Simulation summary

Calculations on an F atom (bonded to Si of the surface; one of 2 alike) of reacted ClF3 (split into ClFO (with O from the slab, with no bond to the surface) and 2 × F (on Si)) on dried amorphous SiO2, with strained, exposed Si and 1.4 free OH per nm² (coverage 0.69 per nm²) with r²SCAN ΔSCF on r²SCAN+rVV10 geometries (remark: not checked against measurements; one small patch, and a learned potential made the glass; the surface is metastable, as it has a lower form; other products may be lower) yield an E_B(F 1s) minus mean E_B of the 3 F bonded to Cl in gaseous ClF₃ of -0.69 eV, an initial-state effect on the fluorine 1s binding-energy shift with respect to F bound to Cl in gas-phase ClF₃, an average over 3 such atoms of -1.09 eV and a final-state component of the F 1s core-level shift (CLS) vs. F bonded to Cl in gas-phase ClF₃, mean of 3 such atoms of 0.40 eV.